## wurtzite ZnO [P63mc], Mg on Zn's site next to a vacancy of Zn, charge 0, spin 1, about C1 symmetry, nucleus: Zn with 4 O at 1.93 to 2.01 Å, 3.97 Å from the atom with the most spin
DD-PBE0 on HSE06 geometries results
CQ(⁶⁷Zn): 16.8 MHz
N↑ − N↓ in the atom's Voronoi cell: 0.009 electrons

## InGaZnO4 [P2/m], vacancy of Zn, Ga and Zn ordered in rows, charge +1, spin 1/2, about C1 symmetry, nucleus: Zn with 5 O at 1.95 to 2.21 Å, 2.87 Å from the atom with the most spin
r²SCAN on HSE06 geometries results
remark: the state is in doubt
CQ(⁶⁷Zn): 29.8 MHz
N↑ − N↓ in the atom's Voronoi cell: 0.015 electrons